DFT results

Compound, Case, Theory, Remark, Result
amorphous InGaZnO4 generated with a cooling rate of 3 K/ps, "O atom (bonded to 2 In and 1 Ga; 3.35 Å from the defect) at an O vacancy with one H 2.4 Å away (charge -1; as H on metal; the missing O was bonded to 2 Ga and 1 Zn; the metals nearest to the vacant site are Zn at 1.4 Å, Ga at 1.4 Å, Ga at 2.0 Å, Zn at 3.4 Å and Zn at 3.7 Å)", LAK on r2SCAN geometries, "such values missed their lab check; a learned potential made the glass; it may ionize in a larger cell; metals trap two of the electrons, and in HSE06 such forms are almost never as stable as charge +1", electric quadrupole coupling constant C_Q of the O-17 nucleus 3.23 MHz
amorphous In-Zn oxide (In:Zn = 2:1), "O atom (bonded to 3 In; 3.50 Å from the defect) at an O vacancy with one H 4.4 Å away (charge -1; as H on metal; the missing O was bonded to 2 In and 2 Zn; the metals nearest to the vacant site are In at 1.8 Å, In at 2.0 Å, Zn at 2.2 Å, Zn at 3.2 Å and In at 3.5 Å)", HSE06 on r2SCAN geometries, "such values missed their lab check; a learned potential made the glass; the structure isn't a minimum in HSE06; it may ionize in a larger cell; metals trap two of the electrons, and in HSE06 such forms are almost never as stable as charge +1", electric quadrupole coupling constant C_Q of the O-17 nucleus 5.21 MHz
"amorphous multicomponent oxide with In, Ga and Zn cations in a mole ratio of 5:1:3", "O atom (of a hydroxyl; neighbours Zn at 2.02 Å (which has 4 O), Zn at 2.03 Å (4 O), Zn at 2.08 Å (4 O); H at 0.997 Å; 1.0 Å from the defect) at interstitial H (charge +1; as a hydroxyl; nearest metals Zn at 2.3 Å, Zn at 2.4 Å, Zn at 2.6 Å, In at 2.8 Å and Zn at 3.0 Å)", HSE06 on r2SCAN geometries, such values missed their lab check; a learned potential made the glass, electric quadrupole coupling constant C_Q of the O-17 nucleus -3.99 MHz; electric-field-gradient (EFG) asymmetry η 0.57
amorphous Ga-Zn oxide (Ga:Zn = 5:1), "O atom (bonded to 3 Ga; 3.08 Å from the defect) at an O vacancy with one H 3.9 Å away (charge -1; as H on metal; the missing O was bonded to 2 Ga and 2 Zn; the metals nearest to the vacant site are Ga at 1.4 Å, Ga at 1.7 Å, Ga at 2.1 Å, Ga at 3.0 Å and Ga at 3.6 Å)", LAK on r2SCAN geometries, such values missed their lab check; a learned potential made the glass; metals trap two of the electrons, electric quadrupole coupling constant C_Q of the O-17 nucleus 5.02 MHz
"gallium zinc oxide (amorphous, 1 Ga per 2 Zn)", "O atom (bonded to 2 Ga and 1 Zn; 3.27 Å from the defect) at interstitial H (charge -1; as a hydroxyl; nearest metals Ga at 2.4 Å, Ga at 2.5 Å, Zn at 2.8 Å, Ga at 2.8 Å and Zn at 3.3 Å)", DFT (r2SCAN), "such values missed their lab check; a learned potential made the glass; it may ionize in a larger cell; metals trap two of the electrons, and in HSE06 such forms are almost never as stable as charge +1; includes a lasting rearrangement of the glass", electric quadrupole coupling constant C_Q of the O-17 nucleus 4.55 MHz; electric-field-gradient (EFG) asymmetry η 0.72
"indium zinc oxide (amorphous, 1 In per 5 Zn)", "O atom (bonded to 4 Zn at 1.95 to 2.00 Å), sample 5, generated by quenching, no defect introduced", DFT (r2SCAN), such values missed their lab check; a learned potential made the glass, electric quadrupole coupling constant C_Q of the O-17 nucleus 1.17 MHz; electric-field-gradient (EFG) asymmetry η 0.89
"amorphous multicomponent oxide with In, Ga and Zn cations in a mole ratio of 1:4:1", "O atom (bonded to 3 Ga and 1 Zn; 2.90 Å from the defect) at interstitial H (charge -1; as a hydroxyl; nearest metals Ga at 2.4 Å, Ga at 2.5 Å, Ga at 2.6 Å, Ga at 3.0 Å and In at 3.1 Å)", LAK on r2SCAN geometries, "such values missed their lab check; a learned potential made the glass; metals trap two of the electrons, and in HSE06 such forms are almost never as stable as charge +1", electric quadrupole coupling constant C_Q of the O-17 nucleus 3.61 MHz
"indium zinc oxide (amorphous, 1 In per 2 Zn)", "O atom (bonded to 3 In; 3.61 Å from the defect) at an O vacancy holding one H (charge +1; as H on metal; the missing O was bonded to 2 In and 2 Zn; nearest metals Zn at 2.0 Å, In at 2.1 Å, Zn at 2.1 Å, In at 2.5 Å and Zn at 2.9 Å)", LAK on r2SCAN geometries, such values missed their lab check; a learned potential made the glass, electric quadrupole coupling constant C_Q of the O-17 nucleus 4.63 MHz